DFT results

product complex of the gas-phase ligand exchange MoOF4 + SiH3N(CH3)2 → MoO(N(CH3)2)F3 + SiH3F, spin-zero state / ωB97X-D3(BJ) / Mo-F distance (bond that the reaction breaks) 2.57 Å / Mo-F Mayer bond order (bond that the reaction breaks) 0.14 / Si-N distance (bond that the reaction breaks) 4.55 Å / Si-N Mayer bond order (bond that the reaction breaks) 0.00 / Mo-N distance (bond that the reaction forms) 1.90 Å / Mo-N Mayer bond order (bond that the reaction forms) 1.18